{"formula": "cubic BAs", "sg": "F-43m", "case": "complex of an As-on-B antisite and As-site C, charge -1, C3v symmetry", "xc": "RPBE at r2SCAN's lattice", "remark": "the cell may be too small; may depend on the cell's size and k-points", "mean distance from C to 3 B neighbours (for the defect's C) [Å]": 1.645}